Task: estimate the r2SCAN+rVV10 result for the initially bare monoclinic HfO2 (-111) surface at a HF coverage of 3.1 nm⁻² (in-plane supercell area: 1.31 nm2) (remark: a rebuilt layer, which a real surface needn't reach).
Answer: mean Bader charge (added F bonded to 1 Hf) -0.75 e and mean F-Hf bond length (added F bonded to 1 Hf) 1.965 Å